## Zn3PtO5 (Pbam)
r2SCAN results
density: 7.70 g/cm^3
E_hull (compound itself excluded from the hull): 4 meV/atom
atomisation energy per atom: 4.02 eV atom⁻¹

## NiBSb2 (Cmmm)
r2SCAN+rVV10 results
density: 7.06 g/cm^3
E_hull (compound itself excluded from the hull): 226 meV/atom
atomisation energy per atom: 4.13 eV atom⁻¹
density of states at the Fermi level: 0.37 per eV per atom

## Mn2Rh2S5 (Pbcn, orthorhombic)
r2SCAN+rVV10 results
density: 5.01 g/cm^3
E_hull (compound itself excluded from the hull): 58 meV/atom
atomisation energy per atom: 4.56 eV atom⁻¹

## V2NiH6 (Immm, orthorhombic)
r2SCAN results
density: 4.87 g/cm^3
E_hull (compound itself excluded from the hull): 37 meV/atom
atomisation energy per atom: 3.27 eV atom⁻¹
density of states at the Fermi level: 0.22 per eV per atom

## MgMo2Se7 (P1, triclinic)
r2SCAN+rVV10 results
density: 5.23 g/cm^3
E_hull (compound itself excluded from the hull): 170 meV/atom
atomisation energy per atom: 3.86 eV atom⁻¹

## WFe7C (I-4m2, tetragonal)
r2SCAN results
density: 9.45 g/cm^3
E_hull (compound itself excluded from the hull): 226 meV/atom
atomisation energy per atom: 5.17 eV atom⁻¹
density of states at the Fermi level: 0.66 per eV per atom

## Cu2Be2GeO5 (Cc)
r2SCAN results
density: 4.86 g/cm^3
E_hull (compound itself excluded from the hull): 82 meV/atom
atomisation energy per atom: 5.17 eV atom⁻¹

## V4Pd21 (I4/m, tetragonal)
r2SCAN results
density: 11.03 g/cm^3
E_hull (compound itself excluded from the hull): 19 meV/atom
atomisation energy per atom: 4.39 eV atom⁻¹
density of states at the Fermi level: 0.81 per eV per atom

## VRu3Si2 (Cmcm, orthorhombic)
r2SCAN results
density: 8.97 g/cm^3
E_hull (compound itself excluded from the hull): 4 meV/atom
atomisation energy per atom: 6.13 eV atom⁻¹
density of states at the Fermi level: 0.36 per eV per atom

## Mn3BC (Cmcm, orthorhombic)
r2SCAN results
density: 6.51 g/cm^3
E_hull (compound itself excluded from the hull): 69 meV/atom
atomisation energy per atom: 4.86 eV atom⁻¹
density of states at the Fermi level: 0.47 per eV per atom

## YFeAsO6 (P42/mmc, tetragonal)
r2SCAN+U+rVV10 results
density: 5.04 g/cm^3
E_hull (compound itself excluded from the hull): 360 meV/atom
density of states at the Fermi level: 0.44 per eV per atom

## Ba2HfIrO6 (P-3m1)
r2SCAN results
density: 8.73 g/cm^3
E_hull (compound itself excluded from the hull): 1 meV/atom
atomisation energy per atom: 6.22 eV atom⁻¹
density of states at the Fermi level: 0.24 per eV per atom